DFT results

vacancy-compensated Sr-doped Hf0.5Zr0.5O2 in the antipolar Pbca structure, 3.12% Sr on cation sites, 1.56% V_O on O sites, coherent with the (111) plane of the polar phase at +3% biaxial strain, in its own most stable orientation, one SQS supercell (Zr16Hf15SrO63) | HSE06 on r²SCAN+rVV10 geometries (remark: not checked against measurements) | top of the occupied states relative to that of the polar orthorhombic Pca2_1 film, anion-aligned -0.05 eV | conduction-band-minimum shift from the polar Pca21 film's value, anion-aligned 0.17 eV